{"formula": "MgO", "sg": "P3m1", "experiment": "MgO (periclase, Fm-3m): refractive index 1.73 (single crystal, visible)", "xc": "HSE06+BSE", "reflectance at 589 nm [%]": 7.851, "refractive index at 589 nm": 1.778}